Computed values

beta-zirconium monosilicide [Cmcm, no. 63], (100) surface, 5.6 Å thick; AM05; density of electronic states g(E) within roughly 0.2 eV on either side of the Fermi level 0.757 states/eV per atom